Computed values

We ran PBEsol+DMFT on ordered Na0.5Li0.5NiO2 (space group P-1, triclinic) and found that its largest lasting moment of a d shell in the paramagnet is 1.045 μB, its largest instantaneous moment of a d shell is 1.382 μB and its mass enhancement of the quasiparticles is 3.615.
We ran PBEsol+DMFT on FeCaOS (space group P21, monoclinic) (under biaxial strain of -1.2% in the (100) plane) and found that its largest lasting moment of a d shell in the paramagnet is 3.781 μB and its largest instantaneous moment of a d shell is 3.813 μB.
We ran PBEsol+DMFT on L21 AlFeCo2 (ε_[111] = -0.75%, uniaxial) and found that its largest lasting moment of a d shell in the paramagnet is 2.559 μB and its largest instantaneous moment of a d shell is 2.773 μB.
We ran PBEsol+DMFT on InZnAgMn (space group P4mm, tetragonal) (ε_[110] = -0.75%, uniaxial) and found that its largest lasting moment of a d shell in the paramagnet is 3.301 μB and its largest instantaneous moment of a d shell is 3.473 μB.
When TiVZr2Si4 (space group Pm, monoclinic) is calculated with PBEsol+DMFT, the largest lasting moment of a d shell in the paramagnet is 0.394 μB, the largest instantaneous moment of a d shell is 1.935 μB and the mass enhancement of the quasiparticles is 1.212.
When NiAs-type TiAs (space group P63/mmc, hexagonal) (at 8 GPa) is calculated with PBEsol+DMFT, the largest lasting moment of a d shell in the paramagnet is 0.164 μB, the largest instantaneous moment of a d shell is 1.605 μB and the mass enhancement of the quasiparticles is 1.208.
We ran PBEsol+DMFT on RuSc2PbO6 (space group R3, rhombohedral) (under biaxial strain of +2% in the (0001) plane) and found that its largest lasting moment of a d shell in the paramagnet is 1.729 μB and its largest instantaneous moment of a d shell is 2.079 μB.
When MoAs2 (space group C2/m, monoclinic) (C2/m starting geometry) is calculated with PBEsol+DMFT, the largest lasting moment of a d shell in the paramagnet is 0.096 μB, the largest instantaneous moment of a d shell is 1.747 μB and the mass enhancement of the quasiparticles is 1.080.
We ran PBEsol+DMFT on AlCoIrSc (space group F-43m, cubic) and found that its largest lasting moment of a d shell in the paramagnet is 0.143 μB, its largest instantaneous moment of a d shell is 1.412 μB and its mass enhancement of the quasiparticles is 1.296.
When SnMnNa2Cl6 (space group R3, rhombohedral) is calculated with PBEsol+DMFT, the largest lasting moment of a d shell in the paramagnet is 4.873 μB and the largest instantaneous moment of a d shell is 4.886 μB.
We ran PBEsol+DMFT on NiB4 (space group R-3m, rhombohedral) (under biaxial strain of +1% in the (0001) plane) and found that its largest lasting moment of a d shell in the paramagnet is 0.000 μB, its largest instantaneous moment of a d shell is 1.052 μB and its mass enhancement of the quasiparticles is 1.058.
We ran PBEsol+DMFT on Mn4HgSTe4 (space group R3m) (remark: not the ground state) and found that its largest lasting moment of a d shell in the paramagnet is 4.857 μB and its largest instantaneous moment of a d shell is 4.872 μB.
We ran PBEsol+DMFT on Nb6CN5 (space group Amm2) and found that its largest lasting moment of a d shell in the paramagnet is 0.000 μB, its largest instantaneous moment of a d shell is 1.632 μB and its mass enhancement of the quasiparticles is 1.065.
When Sn8Rh3Co (space group P422, tetragonal) is calculated with PBEsol+DMFT, the largest lasting moment of a d shell in the paramagnet is 0.254 μB, the largest instantaneous moment of a d shell is 1.414 μB and the mass enhancement of the quasiparticles is 1.194.
We ran PBEsol+DMFT on TiS (space group P63/mmc, hexagonal) and found that its largest lasting moment of a d shell in the paramagnet is 0.214 μB, its largest instantaneous moment of a d shell is 1.623 μB and its mass enhancement of the quasiparticles is 1.286.
When RuCaBa2O6 (space group I4/m, tetragonal) is calculated with PBEsol+DMFT (remark: not the ground state), the largest lasting moment of a d shell in the paramagnet is 1.390 μB, the largest instantaneous moment of a d shell is 2.078 μB and the mass enhancement of the quasiparticles is 2.170.